Simulation summary

Formula, Symmetry, Case, Functional, Remark, Result, experiment
NiZn2Al, P63/mmc, -, DFT-r2SCAN, -, formation energy -0.28 eV/atom, -
BaSn2Te3, P-3m1, +2.4% uniaxial strain along [0001], DFT-PBEsol, -, calculated smallest direct gap 0.566 eV, -
Be₂Zn₂STe₃, R3m, -, DFT-PBEsol, doubtful, static dielectric constant 10.0, -
Rb₄HfS₄, I4̄2m, -, DFT-r2SCAN, -, electron effective mass 0.61 m_e, -
Ti₂MnIr₂PdAl₂, P4̄m2, "(001) in-plane biaxial strain of +2.4%, no out-of-plane cell relaxation", optB88-vdW, -, density of states within about 0.2 eV of the Fermi level 0.368 states/eV per atom, -
TiNb₂Mo₃, Cmmm, +0.75% equibiaxial strain in (010), BEEF-vdW, -, volume 16.7 Å³/atom, -
Ta₂MoSe₄Te₂, P3m1, +1.5% equibiaxial strain in (0001), rVV10, -, "density of states within about 0.2 eV of the Fermi level 0.754 states/eV per atom; energy relative to the unstrained cell 5.772 meV/atom; mean in-plane stress, positive in tension 2.352 GPa", -
chalcopyrite silver thioaluminate, I4̄2d, -, PBE0, -, calculated smallest direct gap 3.589 eV, band gap 3.13 eV (chalcopyrite)
Ti₂PdNiSi₄, Pm, uniaxially strained by -1.2% along [010], BEEF-vdW, -, "density of states within about 0.2 eV of the Fermi level 0.419 states/eV per atom; energy relative to the unstrained cell 0.732 meV/atom; uniaxial stress, positive in tension -1.272 GPa", -
AlBN₂, R3m, at the lattice parameters of GaBN₂, DFT-r2SCAN, -, lowest optical phonon at the zone centre (negative if imaginary) 315.9 cm⁻¹, -
CuSn₂, Fm3̄m, at the lattice parameters of IrSn₂, v2-sregTM, doubtful, density of states within about 0.2 eV of the Fermi level 0.460 states/eV per atom; mean Fermi velocity 11.17 10⁵ m/s, -
PbPdPt₂O₆, Cmmm, -, DFT-PBEsol, -, formation energy -0.69 eV/atom, -